Computed values

compound; symmetry; functional; result
Os2 Re2 Ru1; No. 194; r2SCAN meta-GGA; formation energy -0.08 eV atom⁻¹
BaSrCu4O4; I-4m2; the study of doping limits (r2SCAN, against HSE06's band edges); "E_F − E_V at the p-type doping limit -0.06 eV; n-type Fermi-level limit below E_C 1.95 eV"